reactant complex of the gas-phase ligand exchange Sc(acac)3 + BH3 → ScH(acac)2 + BH2OC(CH3)(CHC(CH3)(O)), singlet; acac: acetylacetonate; ωB97M-V//ωB97X-D3(BJ) (remark: not checked against measurements); enthalpy at 298 K relative to the separated reactants: -70.1 kJ/mol
reaction cyclo[CH(O)CHCHCHCH]* → (Cp)* + O* on Rh(111) precovered with 9.9 O per nm², 1.01 nm² cell; harmonic transition-state theory on RPBE//rev-vdW-DF2 (remark: the layer rearranges into a higher form than its reference, and a lower one may exist; the search may have missed a lower arrangement of the layer); log10 of the backward rate constant in s⁻¹ (300 °C, per site at unit coverages): 0.8
monoclinic HfO2 (P21/c), Ti on Hf's site next to interstitial O, charge -1, spin 1/2, about C1 symmetry, nucleus: Hf with 7 O at 2.05 to 2.25 Å, 3.16 Å from the atom with the most spin; DD-PBE0 on HSE06 geometries (remark: this charge is never the stable one; the isotropic part lacks core polarization); isotropic ¹⁷⁷Hf hyperfine coupling a: -10.4 MHz; axial ¹⁷⁷Hf hyperfine coupling b (A∥ = a + 2b): -0.38 MHz
amorphous oxide with a metal composition of In:Ga:Zn = 2:3:1, O atom (bonded to 2 Ga and 1 Zn; 3.76 Å from the defect) at interstitial H (charge -1; as a hydroxyl; nearest metals Zn at 2.3 Å, Zn at 2.4 Å, In at 2.6 Å, Ga at 2.6 Å and Ga at 2.7 Å); LAK on r²SCAN geometries (remark: such values missed their lab check; a learned potential made the glass; metals trap two of the electrons, and in HSE06 such forms are almost never as stable as charge +1; includes a lasting rearrangement of the glass; the sign means little, as η is near 1); quadrupole coupling C_Q of ¹⁷O: 5.83 MHz
CdF2(111) surface, ligand transfer F* + AlCl(CH3)2 → Cl* + AlF(CH3)2, which hands Cl to a top Cd atom (originally bonded to 7 F), 1.50 nm² cell; RPBE//r²SCAN+rVV10 (remark: not checked against measurements); adsorption energy before reaction (negative if bound): -0.74 eV; reaction energy (from the separated reactants to the separated products): -0.74 eV
amorphous In-Ga oxide (In:Ga = 1:2), Ga atom (bonded to 4 O; 3.74 Å from the defect) at interstitial H (charge -1; as a hydroxyl; nearest metals Ga at 2.4 Å, In at 2.8 Å, Ga at 2.9 Å, Ga at 3.1 Å and Ga at 3.4 Å); LAK on r²SCAN geometries (remark: such values missed their lab check; a learned potential made the glass; metals trap two of the electrons, and in HSE06 such forms are almost never as stable as charge +1); quadrupole coupling C_Q of ⁷¹Ga: -11.3 MHz
a-Al2O3 on a-In3GaZn2O8, O atom (bonded to 1 H at 1.02 Å and 2 Al at 1.75 to 1.81 Å; bonded to the added H; 3.6 Å into the amorphous Al2O3 from the interface) at interstitial H (charge +1; 4.1 Å into the amorphous Al2O3 from the interface) in a stack; HSE06 ΔSCF (remark: atoms' shifts narrowly missed their lab check; one small model of the interface; includes a wider rearrangement of the stack); core-level O 1s binding-energy shift (relative to the mean line inside the amorphous Al2O3 without the defect): 1.36 eV
O diffusion in the W bulk; DFT-r2SCAN (remark: this method missed its lab check); activation energy including any defect formation: 0.17 eV
rutile-structured TiO2 with Ti-site co-substitution of 1 Ga and 1 Sb per 16-f.u. supercell, lowest arrangement found, stress-free, space group Fmm2; r²SCAN+rVV10 (remark: not checked against measurements); mean bond length of Ti: 1.954 Å; shortest bond of Ti: 1.880 Å; effective coordination number of Ti: 6; largest displacement of Ti from its ideal site: 0.10 Å; mean bond length of Sb: 1.975 Å; shortest bond of Sb: 1.970 Å
a-InGaZnO4, reaction Ga-O + NH3 → Ga-NH2 + H-O of one molecule with one Ga-O bond, at one 2 Å bond picked for a low transition state, with the attacked Ga bonded to 5 O, and the leaving O to 2 Ga and 2 In at angles of 93°, 100° and 121° to the bond; r²SCAN on r²SCAN+rVV10 geometries (remark: barely checked against measurements; a learned potential made the glass; other bonds change too; probably about 0.2 eV too low, to judge by coupled cluster on molecules; the search is unsure in glasses with a metal; includes the molecule's move from another atom, where it may react more easily; the attacked bond doesn't fully break); activation barrier (from the molecule's lowest state beside the bond): 1.14 eV
amorphous indium gallium oxide with an atomic In:Ga ratio of 2:1, O atom (neighbours In at 2.11 Å (which has 5 O), In at 2.12 Å (6 O), In at 2.29 Å (5 O), In at 2.57 Å (6 O); 2.57 Å from the defect) at an O vacancy (charge 0; the missing O was bonded to 3 In; nearest metals In at 1.6 Å, In at 1.9 Å, In at 2.3 Å, In at 3.3 Å and In at 3.5 Å); LAK ΔSCF on r²SCAN geometries (remark: not checked against measurements; a learned potential made the glass); core-level O 1s binding-energy shift (relative to its element's mean in the defect-free film): 0.01 eV
a shorted capacitor of wurtzite ZnO (0001) between Zr(0001) electrodes, 8 cation planes thick, hcp Zr strained to fit the film, single domain, planes counted from the interface that the polarization points away from; r²SCAN+rVV10 (remark: not checked against measurements; an interface reacted); mean cation Bader charge in cation plane 1: 0.30 e; mean cation Bader charge in cation plane 2: 1.26 e; mean cation Bader charge in cation plane 3: 1.27 e; mean cation Bader charge in cation plane 4: 1.27 e; mean cation Bader charge in cation plane 5: 1.26 e; mean cation Bader charge in cation plane 6: 1.27 e
free-standing (001) slab of monoclinic (P21/c) ZrO2 with 6 cation layers, 2×1 cell, bare, doped with 2 Ga for Zr and 1 O vacancy per 54 Å² cell, dopants in the outermost cation layer; PBEsol on r²SCAN+rVV10 geometries (remark: not checked against measurements); solution energy (taking up β-Ga2O3 and giving off monoclinic ZrO2): 0.012 eV per Ga; change on doping in the vacuum-level step (face near the dopants minus far face): -0.01 eV
gaseous SO(OH), name: hydroxooxosulfur; G0W0@ωB97X-D3(BJ)//ωB97X-D3(BJ) (remark: not checked against measurements); binding energy of occupied level 13 (counted from the highest, with levels of like energy grouped): 22.7 eV; binding energy of occupied level 14 (counted from the highest, with levels of like energy grouped): 32.0 eV; binding energy of occupied level 15 (counted from the highest, with levels of like energy grouped): 34.1 eV
wurtzite ZnO (P6_3mc), complex formed by interstitial lithium and a silver substitutional on zinc, charge +1, spin 1/2, about Cs symmetry; DD-PBE0 on HSE06 geometries; net spin on all the Ag atoms: 0.41 electrons; net spin on all the Li atoms: 0.00 electrons; net spin on all the O atoms: 0.57 electrons; net spin on all the Zn atoms: 0.03 electrons
zinc-blende GaAs (F-43m), As on Ga's site next to Sn on Ga's site, charge 0, spin 1/2, about Cs symmetry, nucleus: As with 3 Ga at 2.44 to 2.45 Å and 1 As at 2.51 Å, 2.51 Å from the atom with the most spin; DD-PBE0 on HSE06 geometries; quadrupole coupling eQVzz/h of ⁷⁵As: 51.6 MHz; net spin on the atom (in its Voronoi cell): 0.091 electrons